the reaction AlH3(N(CH3)3)* → AlH2(N(CH3)3)* + H* on Al/Ir-terminated IrAl(110) precovered with 2.9 CH2CHCH2 per nm² (1.02 nm² cell) was studied in r2SCAN+rVV10//rev-vdW-DF2 (remark: the same calculation in rev-vdW-DF2 missed its lab check on clean surfaces' barriers; a bond is so stretched that an adsorbate may be little more than its pieces; only an estimate, as no saddle converged), where its activation barrier relative to the adsorbed reactant equals 0.46 eV.

Within rev-vdW-DF2, the reaction SiCl4* → SiCl3* + Cl* on Si-terminated PtSi(011) (axes b < a < c) precovered with 3.8 PF3 per nm² (1.58 nm² cell) (remark: this method missed its lab check on clean surfaces' barriers; the layer has a lower arrangement that the search missed; the barrier may be too high, as the path starts above the reactants' lowest state; the surface itself rearranges; the layer rearranges into a higher form than its reference, and a lower one may exist) is found to have an activation barrier relative to the adsorbed reactant of 1.22 eV and a transition-state energy referenced to the vapour-phase reactant of 0.86 eV.